In<sub>2</sub>AlAs<sub>3</sub> in Imm2 was studied in WC (remark: doubtful: it includes the strain energy of another functional's geometry), where its formation energy equals -0.30 eV per atom. Within PBE+D3(BJ), InGaBAl3P6 in Cm (remark: doubtful: it includes the strain energy of another functional's geometry) is found to have a formation energy of -0.32 eV per atom. Within DFT-LDA, hexagonal Pd<sub>2</sub>Ge is found to have a formation energy of -0.58 eV per atom. Within DFT (PBE), TaGe2 in P6222 (remark: doubtful: it includes the strain energy of another functional's geometry) is found to have a formation energy of -0.20 eV per atom.